Hf0.5Zr0.5O2/SiO2/(001) Si heterostructure, O vacancy (charge +2; 1.7 Å into the amorphous SiO2 from the SiO2/Hf0.5Zr0.5O2 interface nearest the channel's lower face; nearest its centre are O at 2.4 Å, Si at 2.5 Å and O at 2.6 Å) in a stack; PBEsol on HSE06 geometries (remark: atoms' shifts narrowly missed their lab check; one small model of the interface); initial-state Si 2p binding-energy shift caused by the defect (one atom 3.5 Å from the defect's centre) 0.54 eV; initial-state Zr 3d binding-energy shift caused by the defect (one atom 3.5 Å from the defect's centre) 0.12 eV; initial-state O 1s binding-energy shift caused by the defect (one atom 3.6 Å from the defect's centre) 0.20 eV; initial-state O 1s binding-energy shift caused by the defect (one atom 3.7 Å from the defect's centre) 0.27 eV
bilayer of a-Al2O3 on top of a-SiO2, O vacancy (charge 0; 3.1 Å into the amorphous SiO2 from the interface; nearest its centre are Si at 1.3 Å, Si at 1.4 Å and O at 2.3 Å) in a stack; PBEsol on HSE06 geometries (remark: atoms' shifts narrowly missed their lab check; one small model of the interface); initial-state Si 2p binding-energy shift caused by the defect (one atom 1.3 Å from the defect's centre) -0.09 eV; initial-state Si 2p binding-energy shift caused by the defect (one atom 1.4 Å from the defect's centre) -0.16 eV; initial-state O 1s binding-energy shift caused by the defect (one atom 2.3 Å from the defect's centre) 0.07 eV; initial-state O 1s binding-energy shift caused by the defect (one atom 2.4 Å from the defect's centre, the lower in value of 2 sorts there) 0.01 eV; initial-state O 1s binding-energy shift caused by the defect (mean over 2 atoms 2.4 Å from the defect's centre, the higher in value of 2 sorts there) 0.11 eV; initial-state O 1s binding-energy shift caused by the defect (one atom 2.6 Å from the defect's centre) 0.00 eV